DFT results

Formula, Symmetry, Case, Method, Remark, Result
gas-phase dissociative electron attachment e⁻ + BMeEt → BEt + CH3⁻, -, -, CCSD(T)//ωB97X-D3(BJ), not checked against measurements, thermochemical threshold energy at 0 K 3.05 eV
"In-Ga-Zn oxide (amorphous, 2:1:1 metal atomic ratio)", -, "Ga atom (bonded to 4 O; to 5 O without the defect; 2.44 Å from the defect) at an O vacancy (charge 0; the missing O was bonded to 2 In, 1 Ga and 1 Zn; nearest metals Zn at 1.4 Å, In at 2.3 Å, In at 2.4 Å, Ga at 2.4 Å and Zn at 3.5 Å)", LAK on r2SCAN geometries, such values missed their lab check; a learned potential made the glass; it may ionize in a larger cell, quadrupole coupling C_Q of ⁷¹Ga 21.5 MHz
sapphire (aluminum oxide), -, "Cl–O defect pair (Cl_O–O_i), charge +1, C1 symmetry, local vibrational mode: the only one, mainly a stretch of O-O", HSE06 at r2SCAN's lattice, "its lab check passed, but had no case like this; the structure may be metastable in r2SCAN", harmonic wavenumber 1237 cm-1
ordered Hf0.5Zr0.5O2, "Pc, monoclinic", "H–O defect pair (H_i–O_i), polar orthorhombic phase, Hf and Zr in alternate (001) planes, charge -3, C1 symmetry, local vibrational mode: the 2nd highest of 4", RPBE at r2SCAN's lattice, -, "harmonic wavenumber (96-site cell, one k-point) 1229 cm-1"
TiN(111) with NH adsorbed at full coverage in the would-be N positions of the next layer, -, "reaction N-H* + RuO4 → N* and (RuO4·H)*, supercell area 0.93 nm², p_gas = 10 Pa", transition-state theory on optB88-vdW//r2SCAN+rVV10, r2SCAN+rVV10 missed its lab check on sticking probabilities; a structure isn't fully relaxed; includes a rearrangement of the surface, log10 of the rate constant of the reaction from the adsorbed state in s⁻¹ (250 °C) 8.9
"In-Ga-Zn oxide (amorphous, 1:2:1 metal atomic ratio)", -, "O atom (bonded to 3 Ga; 2.89 Å from the defect) at an O vacancy holding one H (charge -1; as H on metal; the missing O was bonded to 1 In, 2 Ga and 1 Zn; nearest metals Ga at 1.6 Å, In at 1.8 Å, Ga at 2.1 Å, Zn at 2.6 Å and Zn at 3.6 Å)", r²SCAN, "such values missed their lab check; a learned potential made the glass; metals trap two of the electrons, and in HSE06 such forms are almost never as stable as charge +1", quadrupole coupling C_Q of ¹⁷O 5.67 MHz; field-gradient asymmetry η 0.48
clean W(110), -, "reaction MoOCl4 → MoOCl3* + Cl* at a full inhibitor layer of bis(dimethylamino)dimethylsilane (bound by SiMe2(NMe2)2 → SiC4H12N* + C2H6N*; 1.3 per nm²), less one molecule per cell,, 1.48 nm² surface unit cell", rev-vdW-DF2//r2SCAN+rVV10, not checked against measurements, reaction energy (from the separated reactants to the adsorbed products) -6.55 eV
HfN (hafnium mononitride), "Fm-3m, cubic", interstitial Ti atom (Ti_i), r²SCAN, not checked against measurements, solution energy (against bulk Ti) 9.24 eV
"SiHI* -> SiI* + H* on δ-Ni2Si(100) with Ni termination, in the b < a < c setting", -, -, harmonic transition-state theory on RPBE//rev-vdW-DF2, a bond is so stretched that an adsorbate may be little more than its pieces, "log10 of the backward rate constant in s⁻¹ (300 °C, per site at unit coverages) 12.4"
surface reaction cyclo[CH(O)CHCHCHCHCH](ads) → cyclo[CCHCHCH(O)CHCH](ads) + H(ads) on Mo(110), -, -, harmonic transition-state theory on rev-vdW-DF2, this method missed its lab check on barriers, "log10 of the forward rate constant in s⁻¹ (200 °C) 4.0; log10 of the forward rate constant in s⁻¹ (300 °C) 5.6; log10 of the forward rate constant in s⁻¹ (400 °C) 6.8; log10 of the backward rate constant in s⁻¹ (300 °C, per site at unit coverages) 4.9"
"three-step thermal ALD of Ir on the Ir(111) surface with sequential IrCl(CO)3, O2 and NH3 exposures", -, "doses: 10 Pa for 2 s then 100 Pa for 10 s then 100 Pa for 10 s, with 5 s purges", a mean-field microkinetic model on r2SCAN+rVV10//rev-vdW-DF2 (worse than guessing on published processes), "this model missed its lab check; the model has no sink for the precursor's carbon, so any that stays limits growth; no sign that the precursor is stable", highest temperature of the ALD window (scanned from 50 to 400 °C) 275 °C
"Mg/Hf co-doped zinc-blende GaN (8.33% Mg and 8.33% Hf, as fractions of cation sites)", -, "fully relaxed, single Ga40Mg4Hf4N48 SQS", r2SCAN+rVV10, -, mean Bader charge of Ga 1.64 e; mean Bader charge of Hf 2.31 e; mean Bader charge of Mg 1.69 e; mean Bader charge of N -1.70 e
bare amorphous HfO2, -, "reaction Hf(NEtMe)4 → Hf(NEtMe)3* + NEtMe* (Hf(NEtMe)4 = tetrakis(ethylmethylamido)hafnium), 1.19 nm² cell", optB88-vdW//r2SCAN+rVV10, r2SCAN+rVV10 missed its lab check on barriers; crowded by its periodic images; one patch of a glass that a learned potential made, transition-state energy (relative to the separated reactants) -3.22 eV
oxygen-deficient La-doped rutile TiO2 (2 Ti-site La and 1 O vacancy in 8 f.u.), -, "lowest-energy configuration found, (001) film under -2% biaxial strain, space group P1, ideal rutile axes with a ≤ b", LDA, not checked against measurements; the rutile cell is partly reconstructed, lattice constant a 4.875 Å; lattice constant b 4.941 Å; lattice constant c 3.127 Å; volume per formula unit 36.60 Å³; largest deviation of a cell angle from 90° 12.3 degrees
YRu2P2, "I4/mmm, tetragonal", r2SCAN-optimized geometry, HSE06 + Boltzmann transport with a constant mean free path, not checked against measurements, "transverse orbital magnetoresistance Δρ/ρ (averaged over three axes, with field times mean free path at 100 T nm) 0.44 %; transverse orbital magnetoresistance Δρ/ρ (averaged over three axes, with field times mean free path at 1000 T nm) 15 %; longitudinal orbital magnetoresistance Δρ/ρ (averaged over three axes, with field times mean free path at 100 T nm) 0.24 %; longitudinal orbital magnetoresistance Δρ/ρ (averaged over three axes, with field times mean free path at 1000 T nm) 10 %"
RuAl, Pm-3m, "Pd on Al's site, rich limits set by the pure elements or spontaneous vacancies, ignoring other compounds", PBEsol on r2SCAN geometries, not checked against measurements, "solution energy (Ru-rich, Pd from bulk Pd) 0.91 eV; solution energy (Al-rich, Pd from bulk Pd) 2.16 eV"
face-centered cubic cobalt, -, Mo substitutional (Mo_Co), RPBE, this method missed its lab check, relaxation volume 4.4 Å³; slope of the formation energy with tensile biaxial strain in the (111) plane -76 meV/%; slope of the formation energy with tensile strain under uniaxial stress along [100] -14 meV/%
"NiSi film grown by thermal ALD from sequential Ni(CO)4 and SiH3CH3 exposures, in that order, on Ni/Si-terminated NiSi(111)", -, "doses: 10 Pa for 2 s then 100 Pa for 10 s, with 5 s purges", a mean-field microkinetic model on RPBE//rev-vdW-DF2 (worse than guessing on published processes), "this model missed its lab check; growth from the precursor alone may be false; the model has no sink for the precursor's carbon, so any that stays limits growth; saturation is unsure, as dense layers rebuild the surface; no growth of NiSi; that may be false, as this functional puts deposition too far uphill", net Ni growth per cycle (100 °C) 0.00 atoms/nm²; net Si growth per cycle (100 °C) 0.00 atoms/nm²; net Ni growth per cycle (200 °C) 0.00 atoms/nm²; net Si growth per cycle (200 °C) 0.00 atoms/nm²
polar orthorhombic ZrO2 (space group Pca2₁), -, "single-domain (001) epitaxial film at +3% in-plane biaxial strain, 1 ∥ long axis, 3 ∥ polarization defined relative to the fluorite phase", LDA, not checked against measurements, elastic constant C44 81 GPa; elastic constant C55 70 GPa; elastic constant C66 98 GPa
"In-Ga-Zn oxide (amorphous, 2:3:1 metal atomic ratio)", -, "Ga atom (bonded to 4 O; to 5 O without the defect; 2.44 Å from the defect) at an O vacancy (charge +2; the missing O was bonded to 2 Ga and 1 Zn; nearest metals Zn at 1.6 Å, Ga at 2.4 Å, Ga at 2.7 Å, Zn at 3.5 Å and Ga at 3.5 Å)", LAK on r2SCAN geometries, such values missed their lab check; a learned potential made the glass, quadrupole coupling C_Q of ⁷¹Ga 22.5 MHz
amorphous SiBCN with 8% H (modelled as Si28B24N54C8H10), -, "reaction Si-C + HBr → Si-Br + H-C of one molecule with one Si-C bond, at one 1.93 Å bond picked for a low transition state, with the attacked Si bonded to 3 N and 1 C, and the leaving C to 2 B and 2 Si at angles of 95°, 112° and 129° to the bond", r2SCAN+rVV10, this method missed its lab check on reaction energies; the glass is a bond-switching model; this glass's gap and easiest reactions may be those of defects, "reaction energy (from the free gas and the empty glass, negative if favourable) -0.39 eV"
wz-Ga0.75Sc0.25N with a cation-site La concentration of 4.17%, -, "zero stress, single Ga34Sc12La2N48 SQS, monodomain state", LDA, not checked against measurements, "piezoelectric constant e33 1.76 C/m²; piezoelectric constant e31 -0.57 C/m²; piezoelectric constant e15 -0.35 C/m²; piezoelectric constant e31,f of a clamped film -1.44 C/m²"
α-cristobalite SiO2(101) with a single-silanol density of 4.9 nm⁻², -, "reaction O-SiH(NMe2)2* + NH2 → O-Si(NMe2)2* + NH3 (hydrogen abstraction by a radical; following O-H* + SiH(NMe2)3 → O-SiH(NMe2)2* + HNMe2; the grafted Si is bonded to one O of the surface), 1.63 nm² surface cell", RPBE//r2SCAN+rVV10, not checked against measurements; no other adsorption site was searched, adsorption energy before reaction (negative if bound) -0.21 eV
the gas-phase dissociative ionization e⁻ + ZnMe2(NMe3) → ZnMe2⁺ + NMe3 + 2 e⁻, -, -, r2SCAN-D4//ωB97X-D3(BJ), not checked against measurements, thermochemical threshold energy at 0 K 9.15 eV
bilayer of WSSe (S-W-Se from the bottom) in AbA AcA stacking, -, "site letters run upward through the stack, cations lowercase and anions uppercase", HSE06-D3(BJ) on r2SCAN+rVV10 geometries, not checked against measurements, electrostatic potential step (vacuum above minus below) 1467.2 mV
Si2N2O (disilicon dinitride oxide), "Cmc2_1, orthorhombic", "Ge substitutional on Si (Ge_Si), spin-1/2 center with charge -1 and roughly C1 symmetry", DD-PBE0 on HSE06 geometries, this charge is never the stable one, net spin on all the Ge atoms 0.44 electrons; net spin on all the N atoms 0.30 electrons; net spin on all the O atoms 0.22 electrons; net spin on all the Si atoms 0.05 electrons
adsorption system SiH3OC(CF3)(CHC(CF3)(O)) on rhodium (211), -, -, optB88-vdW//rev-vdW-DF2, "the same calculation in rev-vdW-DF2 missed its lab check; some starts fell apart, so it may be short-lived", "adsorption energy (negative if bound) -2.52 eV; formation energy (against H2O(g), CH4(g), SiH4(g), HF(g) and H2(g)) 6.70 eV"
TiAlN2, "I4_1/amd, tetragonal", "neutral Al monovacancy (V_Al), reconstructed configuration, one Ti moved to give V_Ti + Ti_Al, Al removed to a reservoir of the pure element", RPBE on rescaled r2SCAN geometries, not checked against measurements, defect formation energy 0.77 eV
"In-Ga-Zn oxide (amorphous, 1:3:2 metal atomic ratio)", -, "In atom (bonded to 6 O at 2.10 to 2.30 Å), defect-free, melt-quenched sample 5", LAK on r2SCAN geometries, "such values missed their lab check, which had only other elements; a learned potential made the glass", quadrupole coupling C_Q of ¹¹⁵In -147 MHz
the gas-phase dissociative ionization e⁻ + SnEt3Cl → SnEt3 + Cl⁺ + 2 e⁻, -, -, ωB97M-V//ωB97X-D3(BJ), not checked against measurements, thermochemical threshold energy at 0 K 17.29 eV
NaCl-type Al0.67Sc0.33N with Gd substituting 2.08% of the cations, -, "fully relaxed, single Al31Sc16GdN48 SQS", r2SCAN+rVV10, -, effective coordination number of N 5.7; mean bond length of N 2.103 Å
reaction GaClBr(g) + e⁻ → GaBr⁺(g) + Cl(g) + 2e⁻, -, -, B2GP-PLYP-D3(BJ)//ωB97X-D3(BJ), not checked against measurements, thermochemical threshold energy at 0 K 11.60 eV